Task: estimate the r2SCAN result for ScMoRu$_2$ in Fm$\bar{3}$m.
Answer: calculated electronic band gap 0.00 eV

Q: What does a learned potential, quasi-harmonic to first order, on a structure that the potential relaxed and DFT didn't give for Zr$_5$Pb$_3$N in P6$_3$/mcm?
A: The thermal expansion coefficient along the c axis at 300 K from a machine-learned potential is 14.8 ppm/°C.

Task: estimate the r2SCAN result for LiLuO$_2$ in I4$_1$/amd.
Answer: cell volume per atom 11.8 Å3/atom

Task: estimate the r2SCAN, of the electrons alone, at long wavelengths result for MgIn$_2$Se$_4$ in I$\bar{4}$.
Answer: birefringence 0.042 and RI 2.446

Task: estimate the phonons alone in PBEsol, at 300 K result for YbGa$_2$ in P6$_3$/mmc.
Answer: electron mean free path λ (300 K) 20.7 nm

Q: What does r2SCAN give for LiFeAl$_2$ in P4/mmm?
A: The E$_f$ is -0.18 eV atom⁻¹.

Q: What does r2SCAN give for LuCuZnIn in F$\bar{4}$3m?
A: The E$_f$ is -0.32 eV atom⁻¹.

Task: estimate the r2SCAN+rVV10 result for BaAg$_2$Bi$_2$ in P4/nmm.
Answer: density ρ 8.86 g/cm³, E$_{hull}$ (compound itself excluded from the hull) 20 meV atom⁻¹, cohesive energy E$_c$ 3.19 eV atom⁻¹ and DOS(E$_F$) 0.295 per eV per atom